Cs2PtI6 (space group Fm-3m)
functional: mBJ
conduction-band effective mass: 0.54 m₀

monoclinic C<sub>7</sub>H<sub>11</sub>NO<sub>4</sub> (space group P2<sub>1</sub>), at 2 GPa
functional: r2SCAN+rVV10
remark: doubtful
conduction-band effective mass: 3.80 m₀

trigonal GaAlB<sub>2</sub>P<sub>4</sub> (space group P3m1)
functional: rVV10
conduction-band effective mass: 0.41 m₀

BiMoN3 (space group Ama2)
functional: r2SCAN meta-GGA
conduction-band effective mass: 0.42 m₀

tetragonal Mn<sub>2</sub>GeSe<sub>4</sub> (space group I-42m), -0.8% uniaxial strain parallel to [001]
functional: HSE06 hybrid DFT
conduction-band effective mass: 0.61 m₀

orthorhombic sodium antimonate (NaSbO<sub>3</sub>) (space group Cmcm), -2% uniaxial strain parallel to [010]
functional: r2SCAN meta-GGA
conduction-band effective mass: 0.44 m₀

Sr3NbN3 (space group Cmcm)
functional: vdW-DF-cx
conduction-band effective mass: 0.74 m₀

orthorhombic Ag<sub>2</sub>GeS<sub>3</sub> (space group Cmc2<sub>1</sub>)
functional: DFT-LDA
conduction-band effective mass: 0.12 m₀

scheelite-type zirconium germanate, +4.5% shear deformation between [100] and [001]
functional: vdW-DF
remark: doubtful
conduction-band effective mass: 1.02 m₀

orthorhombic Mg<sub>2</sub>SnSiN<sub>4</sub> (space group Ama2)
functional: r2SCAN meta-GGA
conduction-band effective mass: 0.23 m₀

rhombohedral ZrTeFI (space group R3m)
functional: HSE06+D3(BJ)
conduction-band effective mass: 0.96 m₀

triclinic ZrICl (space group P1), ordered, space group P1
functional: DFT-LDA
remark: doubtful
conduction-band effective mass: 0.86 m₀

orthorhombic LiYbTe<sub>2</sub> (space group Imma)
functional: DFT (PBEsol)
conduction-band effective mass: 0.28 m₀

monoclinic CCl<sub>3</sub>F<sub>3</sub>Si (space group C2/m), +2.4% uniaxial deformation along [100], cell otherwise fixed
functional: r2SCAN+D3(BJ)
conduction-band effective mass: 2.11 m₀

orthorhombic MgBeSnPbP<sub>4</sub> (space group Aem2)
functional: DFT (PBEsol)
remark: doubtful: the gap is so narrow that the bands may be inverted
conduction-band effective mass: 0.19 m₀

triclinic CaMgMo<sub>2</sub>N<sub>6</sub> (space group P1), (010) in-plane biaxial strain of +2%, no out-of-plane cell relaxation
functional: r2SCAN meta-GGA
conduction-band effective mass: 0.90 m₀

triclinic C<sub>24</sub>H<sub>15</sub>NF<sub>6</sub>O<sub>8</sub>S<sub>8</sub> (space group P-1)
functional: r2SCAN+D3(BJ)
remark: doubtful: the cell isn't fully relaxed
conduction-band effective mass: 3.97 m₀

tetragonal CaInAlSe<sub>4</sub> (space group I-4), biaxial ε<sub>∥</sub> = +1%, (100) plane
functional: DFT (PBEsol)
conduction-band effective mass: 0.26 m₀

rhombohedral SnPS<sub>3</sub> (space group R-3)
functional: r2SCAN+rVV10
conduction-band effective mass: 0.94 m₀

In4TeS3 (space group P21)
functional: r2SCAN meta-GGA
conduction-band effective mass: 0.44 m₀

C30H20 (space group P-1), at 2 GPa
functional: HISS
remark: doubtful
conduction-band effective mass: 2.35 m₀

trigonal GeSeO (space group P3<sub>1</sub>)
functional: r2SCAN meta-GGA
conduction-band effective mass: 0.37 m₀

orthorhombic Ga<sub>6</sub>AlPSb<sub>6</sub> (space group Imm2), (001) in-plane biaxial strain of -3%, no out-of-plane cell relaxation
functional: r2SCAN meta-GGA
conduction-band effective mass: 0.27 m₀

orthorhombic Pb<sub>3</sub>ZnS<sub>4</sub> (space group Pmm2)
functional: r2SCAN meta-GGA
conduction-band effective mass: 0.25 m₀

orthorhombic calcium tetraborate (CaB<sub>4</sub>O<sub>7</sub>) (space group Cmcm)
functional: mBJ
conduction-band effective mass: 1.72 m₀

C10H10Fe (space group P21/c), at 4 GPa
functional: r2SCAN+D3(BJ)
conduction-band effective mass: 2.58 m₀

CS14 (space group R-3m), at 0.5 GPa
functional: rev-vdW-DF2
conduction-band effective mass: 0.50 m₀

tetragonal MgHgZn<sub>2</sub>S<sub>4</sub> (space group I-42m)
functional: HLE17
conduction-band effective mass: 0.27 m₀

monoclinic Cs<sub>3</sub>Tl<sub>2</sub>GaO<sub>6</sub> (space group C2/m)
functional: HSE06 hybrid DFT
conduction-band effective mass: 0.30 m₀

monoclinic C<sub>5</sub>H<sub>5</sub>FIN (space group P2<sub>1</sub>/m)
functional: rVV10
remark: doubtful
conduction-band effective mass: 2.02 m₀

rhombohedral HfTeHI (space group R3m)
functional: HSE06+D3
conduction-band effective mass: 0.48 m₀

Na2CdGeO4 (space group I-4)
functional: DFT (PBEsol)
conduction-band effective mass: 0.35 m₀